Crystal & Space group & Functional & Colour parameter L* & CIELAB a* (+ red, − green) & b* (CIELAB color) & CIELAB chroma \\
\hline
VCrRhPt & I-4m2, tetragonal & r2SCAN meta-GGA & 82 & 2 & -4 & 4 \\
Ta4W & I4/m & r2SCAN meta-GGA & 74 & 1 & 0.00 & 1 \\
Lu2Pt & Pnma, orthorhombic & r2SCAN meta-GGA & 76 & -3 & 5 & 6 \\
La3Pd8Ga3 & C2/m, monoclinic & r2SCAN meta-GGA & 76 & 3 & 3 & 4 \\